Computed values

Q: What does HISS give for HfTiAu2 (C2/m) (+3.6% uniaxial strain along [100], other dimensions held)?
A: The calculated band gap is 0.0 eV.

Task: estimate the HSE06+D3(BJ) result for C₁₆H₄Cl₄N₄ (P1̄, #2) (+0.5% isotropic strain within the (001) plane).
Answer: calculated band gap 2.3 eV

Q: What does LDA (VWN) give for TaZn2 (Fd-3m)?
A: The calculated band gap is 0.0 eV.

Q: What does GGA-PBEsol give for Zr₆GaP₂ (P6̄2m, #189)?
A: The calculated band gap is 0.0 eV.

Task: estimate the r2SCAN+rVV10 result for C6H6Cl6FeO9Ru2 (P-1) (at 0.5 GPa).
Answer: calculated band gap 1.2 eV

Q: What does r2SCAN+SOC give for MgZn₃Se₄ (P4̄3m, #215) (cell parameters taken from MgZn₃Po₄)?
A: The calculated band gap is 0.7 eV.

Q: What does HSE give for BaIn₄Sb₂ (C2/m, #12) (shear strain of +0.75% between the [001] and [010] directions)?
A: The calculated band gap is 0.0 eV.

Task: estimate the CAM-B3LYP result for In₄AlP₄As (R3m, #160) (+2% isotropic strain within the (112̄0) plane) (remark: doubtful: the k-mesh, or the interpolation on it, may be too coarse).
Answer: calculated band gap 4.2 eV